First-principles data

Q: What does HSE06 hybrid DFT give for interstitial Re in diamond cubic silicon in Fd-3m, no. 227 (charge -1, spin 1, about Td symmetry, nucleus: Si with 4 Si at 2.35 to 2.36 Å, 8.17 Å from the atom with the most spin, mean of 12 alike) (remark: sensitive to the k-mesh; the isotropic part lacks core polarization)?
A: The ²⁹Si A-tensor principal component of least magnitude is -3.24 MHz, the ²⁹Si A-tensor principal component of second-largest magnitude is -3.31 MHz and the ²⁹Si A-tensor eigenvalue of greatest magnitude is -3.93 MHz.

Task: estimate the LAK + Boltzmann transport with a constant mean free path result for LaRh<sub>3</sub>Ga<sub>2</sub> intermetallic in P6/mmm, no. 191 (r2SCAN structure) (remark: the same calculation in r2SCAN missed its lab check; may not be converged; so anisotropic that a polycrystal's value can lie far from the mean).
Answer: ordinary low-field Hall coefficient R<sub>H</sub> for B ∥ a at 295 K (negative for electrons) -1.02 ×10⁻¹⁰ m³/C, initial slope dρ_H/dB of the ordinary Hall resistivity at 295 K for B ∥ c (negative if electron-like) 11.2 ×10⁻¹⁰ m³/C and directional mean of the ordinary Hall coefficient for ω<sub>cτ</sub> ≪ 1 at 295 K (R<sub>H</sub> < 0 for electrons) 3.04 ×10⁻¹⁰ m³/C

Task: estimate the PBE0-D3(BJ) result for gaseous BH3.
Answer: B-H bond length (central atom to ligand) 1.193 angstrom, IAO atomic charge at the B centre -0.08 e and net Bader charge on the B center 1.89 e

Task: estimate the HSE06 on r²SCAN+rVV10 geometries result for a 4-layer stack of H-MoTe2 in AbA BcB CaC BcB stacking (sites lettered from the bottom, anions in capitals) (remark: not checked against measurements).
Answer: theoretical band gap E<sub>g</sub> 1.4 eV

Task: estimate the ωB97M-V/SMD//B3LYP-D4 with 12 explicit outer waters result for the loss of H⁺ from [Fe(C<sub>2</sub>O<sub>4</sub>)(H<sub>2</sub>O)<sub>4</sub>]⁺ to give [Fe(C<sub>2</sub>O<sub>4</sub>)(OH)(H<sub>2</sub>O)<sub>3</sub>] in water (ligand, in any protonation state: oxalate) (remark: this method missed its lab check; the method's mean absolute error on like measurements is 1.6 log units).
Answer: acid dissociation constant (pKa) at 25 °C 0.3 and standard Gibbs free energy of reaction at 25 °C 1.9 kJ mol⁻¹

Q: What does LAK ΔSCF on r²SCAN geometries give for an In atom (with a share of the trapped electrons; neighbours O at 2.16, 2.19 and 2.21 Å; nearest metal Zn at 2.99 Å; 2.16 Å from the defect) at an O vacancy holding one H (charge -1; as H on metal; the missing O was bonded to 1 In, 1 Ga and 2 Zn; nearest metals Ga at 1.9 Å, Zn at 2.0 Å, In at 2.2 Å, Zn at 2.7 Å and Ga at 3.5 Å) in reduced-density amorphous InGaZnO<sub>4</sub> (ρ = 5.53 g cm⁻³) (remark: not checked against measurements; a learned potential made the glass; it may ionize in a larger cell; metals trap two of the electrons, and in HSE06 such forms are almost never as stable as charge +1; without the cell's charged background, about 0.2 eV higher per unit of positive charge)?
A: The In 3d BE shift vs. mean In BE of the defect-free film is -1.02 eV.

Q: What does HSE06 (relaxed in HSE06) give for interstitial hydrogen in amorphous indium gallium zinc oxide (In:Ga:Zn = 1:4:1) (174-atom sample no. 2) (remark: a learned potential made the glass; the activation energy is too high, to judge by measurements)?
A: The activation energy for long-range migration out of the deepest trap site, charge +1 is 1.42 eV.

Q: What does r²SCAN+rVV10 give for a C atom (in C10H10ClHf; bonded to H, 2 C and Hf; one of 10 alike) of the adsorbed product of the step O-H* + HfCp2Cl2 → O-Hf(C5H5)2Cl* + HCl on hydroxylated (-111) face of monoclinic-phase HfO<sub>2</sub> bearing 2.3 terminal and 2.3 bridging OH groups per square nanometer (coverage 0.76 per nm²) (remark: the product may have lower forms)?
A: The C-H bond distance is 1.08 angstrom, the minimum bond distance r<sub>min</sub>(C–C) is 1.40 angstrom, the maximum bond distance r<sub>max</sub>(C–C) is 1.42 angstrom, the C-Hf bond distance is 2.53 angstrom and the vertical offset Δz from the highest non-H atom of the pre-adsorption surface is 3.2 angstrom.

Q: What does CCSD(T) with measured sublimation enthalpies give for the reaction Rh(C2H4)2Cp(g) + 25/2 N2O(g) → Rh(s) + 2 C2H4(g) + 5 CO2(g) + 25/2 N2(g) + 5/2 H2O(g)?
A: The ΔH_298K for the reaction is -38.98 eV.

Task: estimate the r²SCAN-D4//ωB97X-D3(BJ) result for the gas-phase dissociative electron attachment e⁻ + C3H6 → CH3CHCH⁻ + H (parent molecule: propene) (remark: not checked against measurements).
Answer: thermodynamic threshold (T = 0 K) 3.96 eV

Task: estimate the PBE0-D3(BJ)/SMD//B3LYP-D4 result for HF + SiH<sub>3</sub>Br → HBr + SiH<sub>3</sub>F (in water) (undissociated molecules at 1 mol/L in pure water, no explicit solvent) (remark: checked against only a few measurements; the continuum hydrates HF too weakly).
Answer: Gibbs free energy of reaction at 25 °C -18.2 kJ mol⁻¹

Q: What does ωB97M(2)//PBE0-D3(BJ) give for the gas-phase reaction GeMe4 + H2O → GeMe3(OH) + CH4 (remark: not checked against measurements; the barrier from the reactants' complex may be much higher)?
A: The H<sub>TS</sub> − ΣH(separated reactants) at 298 K, one step is 211.3 kJ mol⁻¹.